Relaxed structures from a DFT study of Ge on Ti's site in TiO2 (I41/amd)

They can include metastable forms and reference structures, such as a clean host or a free molecule. Learned potentials proposed many of the starting structures, and made any amorphous part.

A periodic cell (GeO108Ti53), relaxed in HSE06:
162
Lattice="-3.7775 7.5551 9.5809 -7.5551 3.7775 -9.5809 -13.2214 -1.8888 4.7904" pbc="T T T"
O -15.116 2.834 -6.407
O -11.335 2.833 -6.405
O -7.558 2.835 -6.409
Ti -13.22 2.832 -5.988
Ti -9.446 2.836 -5.988
Ti -5.672 2.839 -5.991
O -13.222 4.727 -5.569
O -9.448 4.722 -5.569
O -16.996 2.83 -4.016
O -13.227 2.834 -4.013
O -9.441 2.835 -4.012
O -5.669 2.837 -4.019
O -9.445 6.611 -4.011
Ti -16.994 4.711 -3.593
Ti -13.228 4.735 -3.587
Ti -9.443 4.722 -3.59
O -15.112 4.718 -3.17
O -11.335 4.724 -3.17
O -7.556 4.724 -3.173
O -1.889 0.944 -1.711
O -17.003 0.94 -1.62
O -13.218 0.942 -1.617
O -9.432 0.946 -1.616
O -5.632 0.945 -1.642
O -20.777 4.718 -1.617
O -16.997 4.707 -1.614
O -13.227 4.71 -1.611
O -9.443 4.719 -1.615
O -5.667 4.723 -1.615
O -13.223 8.499 -1.607
O -9.442 8.497 -1.615
Ti -15.114 0.947 -1.201
Ti -11.333 0.95 -1.204
Ti -7.553 0.948 -1.217
Ti -3.78 0.948 -1.194
Ti -18.89 4.722 -1.199
Ti -15.114 4.72 -1.178
Ti -11.335 4.72 -1.199
Ti -7.555 4.724 -1.196
Ti -11.33 8.497 -1.196
O -18.888 2.834 -0.78
O -15.111 2.799 -0.754
O -11.328 2.833 -0.781
O -7.54 2.831 -0.781
O -3.773 2.837 -0.775
O -18.885 6.61 -0.781
O -15.111 6.599 -0.78
O -11.334 6.608 -0.778
O -7.551 6.611 -0.778
O -11.337 10.385 -0.779
O -15.111 0.921 0.824
O -11.331 0.948 0.773
O -7.551 0.946 0.775
O -3.76 0.944 0.765
O -18.89 4.722 0.778
O -15.111 4.713 0.779
O -11.332 4.719 0.78
O -7.547 4.723 0.779
O -15.116 8.494 0.778
O -11.331 8.498 0.781
Ti -18.886 2.832 1.198
Ti -15.108 2.782 1.218
Ti -11.326 2.828 1.2
Ti -7.544 2.828 1.198
Ti -3.781 2.839 1.199
Ti -22.665 6.61 1.198
Ti -18.888 6.61 1.195
Ti -15.111 6.587 1.2
Ti -11.333 6.603 1.198
Ti -7.558 6.612 1.198
Ti -15.117 10.376 1.195
Ti -11.34 10.381 1.194
O -17.003 2.836 1.624
O -13.216 2.834 1.624
O -9.438 2.831 1.618
O -5.663 2.83 1.621
O -20.776 6.612 1.616
O -17 6.608 1.617
O -13.222 6.608 1.616
O -9.443 6.607 1.613
O -13.226 10.381 1.618
O -11.363 -0.946 3.149
O -15.11 2.829 3.183
O -11.327 2.831 3.175
O -7.548 2.838 3.178
O -3.781 2.841 3.18
O -18.888 6.614 3.174
O -15.11 6.606 3.174
O -11.332 6.607 3.173
O -7.556 6.612 3.174
Ti -13.218 -0.943 3.592
Ti -9.441 -0.945 3.57
Ti -17.005 2.839 3.596
Ti -13.217 2.835 3.593
Ti -9.44 2.829 3.593
Ti -5.665 2.83 3.616
Ti -1.891 2.834 3.593
Ti -20.777 6.613 3.592
Ti -17.002 6.613 3.593
Ti -13.223 6.612 3.593
Ti -9.445 6.606 3.593
Ti -5.668 6.607 3.594
O -13.223 0.946 4.012
O -9.449 0.937 4.008
O -17.001 4.725 4.014
O -13.217 4.722 4.013
O -9.441 4.717 4.01
O -5.665 4.753 4.037
O -20.784 8.503 4.005
O -16.999 8.502 4.01
O -13.217 8.499 4.012
O -9.44 8.499 4.002
O -13.249 -0.944 5.554
O -17.01 2.838 5.575
O -13.218 2.833 5.573
O -9.442 2.827 5.568
O -5.669 2.837 5.571
O -20.784 6.614 5.565
O -16.992 6.615 5.568
O -13.219 6.611 5.569
O -9.444 6.606 5.562
O -5.667 6.633 5.614
Ti -13.223 0.948 5.988
Ti -16.992 4.729 5.992
Ti -13.214 4.723 5.988
Ti -9.439 4.715 5.986
Ti -5.667 4.767 6.007
Ti -20.782 8.503 5.987
Ti -16.987 8.506 5.991
Ti -13.198 8.5 5.986
Ti -9.392 8.497 5.967
O -11.334 0.937 6.407
O -15.114 0.952 6.411
O -18.888 4.749 6.422
O -15.108 4.721 6.405
O -11.33 4.721 6.406
O -7.559 4.72 6.413
O -3.775 4.721 6.413
O -22.67 8.511 6.402
O -18.887 8.482 6.42
O -15.105 8.506 6.408
O -11.324 8.501 6.407
O -7.532 8.5 6.362
O -16.996 4.726 7.965
O -13.218 4.724 7.964
O -9.444 4.717 7.966
Ti -15.108 4.719 8.382
Ti -11.331 4.724 8.384
Ti -7.56 4.722 8.39
O -15.107 2.832 8.801
O -15.11 6.612 8.793
O -11.321 6.616 8.797
O -7.553 6.607 8.802
O -18.887 6.611 8.897
O -15.109 4.719 10.353
O -11.335 4.724 10.356
Ge -18.887 6.61 10.779
Ti -15.156 6.611 10.759
Ti -11.345 6.617 10.773
O -17.021 6.612 11.153
O -13.226 6.614 11.196
O -9.445 6.616 11.199

A periodic cell (GeO108Ti53), relaxed in HSE06:
162
Lattice="-3.7775 7.5551 9.5809 -7.5551 3.7775 -9.5809 -13.2214 -1.8888 4.7904" pbc="T T T"
O -15.116 2.834 -6.41
O -11.335 2.833 -6.408
O -7.558 2.835 -6.412
Ti -13.22 2.832 -5.991
Ti -9.446 2.836 -5.991
Ti -5.672 2.839 -5.994
O -13.222 4.728 -5.571
O -9.448 4.722 -5.572
O -16.996 2.83 -4.018
O -13.227 2.834 -4.016
O -9.441 2.835 -4.015
O -5.669 2.837 -4.022
O -9.445 6.611 -4.014
Ti -16.994 4.711 -3.596
Ti -13.228 4.735 -3.59
Ti -9.443 4.722 -3.593
O -15.112 4.718 -3.173
O -11.335 4.724 -3.173
O -7.556 4.725 -3.176
O -1.889 0.945 -1.713
O -17.003 0.941 -1.623
O -13.218 0.942 -1.619
O -9.432 0.946 -1.618
O -5.632 0.945 -1.644
O -20.777 4.719 -1.62
O -16.997 4.707 -1.617
O -13.227 4.71 -1.614
O -9.443 4.719 -1.617
O -5.668 4.723 -1.618
O -13.223 8.499 -1.61
O -9.442 8.497 -1.618
Ti -15.115 0.948 -1.204
Ti -11.333 0.95 -1.207
Ti -7.554 0.949 -1.22
Ti -3.781 0.949 -1.197
Ti -18.89 4.722 -1.202
Ti -15.114 4.72 -1.181
Ti -11.335 4.72 -1.201
Ti -7.555 4.724 -1.199
Ti -11.33 8.497 -1.199
O -18.889 2.834 -0.783
O -15.111 2.799 -0.757
O -11.328 2.833 -0.783
O -7.541 2.831 -0.784
O -3.773 2.837 -0.778
O -18.885 6.61 -0.783
O -15.111 6.599 -0.782
O -11.335 6.608 -0.781
O -7.552 6.612 -0.781
O -11.337 10.386 -0.782
O -15.111 0.921 0.821
O -11.331 0.948 0.77
O -7.551 0.946 0.772
O -3.76 0.944 0.763
O -18.89 4.723 0.775
O -15.112 4.713 0.776
O -11.332 4.719 0.777
O -7.548 4.723 0.776
O -15.116 8.494 0.775
O -11.331 8.498 0.778
Ti -18.887 2.832 1.195
Ti -15.108 2.782 1.216
Ti -11.326 2.829 1.197
Ti -7.544 2.828 1.195
Ti -3.781 2.839 1.196
Ti -22.665 6.61 1.195
Ti -18.888 6.61 1.193
Ti -15.111 6.587 1.197
Ti -11.333 6.604 1.195
Ti -7.558 6.612 1.195
Ti -15.117 10.376 1.192
Ti -11.34 10.381 1.191
O -17.003 2.836 1.621
O -13.216 2.834 1.621
O -9.438 2.832 1.615
O -5.663 2.83 1.618
O -20.777 6.612 1.613
O -17 6.608 1.614
O -13.222 6.608 1.614
O -9.443 6.608 1.61
O -13.226 10.381 1.615
O -11.364 -0.946 3.146
O -15.11 2.83 3.181
O -11.327 2.831 3.173
O -7.548 2.838 3.175
O -3.782 2.841 3.178
O -18.888 6.615 3.171
O -15.11 6.606 3.171
O -11.332 6.607 3.17
O -7.557 6.612 3.171
Ti -13.218 -0.943 3.589
Ti -9.441 -0.945 3.567
Ti -17.005 2.839 3.593
Ti -13.217 2.835 3.59
Ti -9.44 2.829 3.59
Ti -5.665 2.831 3.613
Ti -1.892 2.834 3.591
Ti -20.778 6.614 3.59
Ti -17.002 6.613 3.591
Ti -13.223 6.612 3.59
Ti -9.445 6.606 3.59
Ti -5.668 6.608 3.591
O -13.223 0.946 4.009
O -9.449 0.937 4.005
O -17.001 4.725 4.011
O -13.217 4.722 4.01
O -9.441 4.717 4.008
O -5.665 4.753 4.034
O -20.784 8.504 4.003
O -16.999 8.502 4.007
O -13.217 8.499 4.009
O -9.44 8.499 4
O -13.249 -0.944 5.552
O -17.01 2.838 5.572
O -13.218 2.833 5.57
O -9.442 2.827 5.565
O -5.67 2.837 5.568
O -20.784 6.614 5.563
O -16.992 6.615 5.565
O -13.219 6.611 5.567
O -9.445 6.606 5.559
O -5.667 6.633 5.611
Ti -13.223 0.948 5.985
Ti -16.992 4.729 5.99
Ti -13.214 4.723 5.985
Ti -9.439 4.716 5.983
Ti -5.667 4.767 6.005
Ti -20.782 8.503 5.984
Ti -16.987 8.506 5.988
Ti -13.198 8.5 5.983
Ti -9.393 8.498 5.964
O -11.334 0.937 6.404
O -15.114 0.952 6.408
O -18.888 4.749 6.419
O -15.109 4.721 6.402
O -11.33 4.721 6.403
O -7.559 4.72 6.41
O -3.775 4.721 6.411
O -22.671 8.511 6.399
O -18.888 8.482 6.418
O -15.105 8.506 6.405
O -11.324 8.501 6.404
O -7.532 8.501 6.359
O -16.996 4.726 7.962
O -13.219 4.724 7.961
O -9.444 4.717 7.964
Ti -15.108 4.72 8.379
Ti -11.331 4.724 8.382
Ti -7.56 4.722 8.387
O -15.107 2.832 8.798
O -15.11 6.612 8.79
O -11.321 6.616 8.794
O -7.553 6.607 8.8
O -18.889 6.611 8.894
O -15.109 4.719 10.35
O -11.335 4.724 10.353
Ge -18.887 6.61 10.776
Ti -15.156 6.611 10.757
Ti -11.345 6.618 10.77
O -17.021 6.612 11.15
O -13.226 6.614 11.193
O -9.445 6.616 11.196
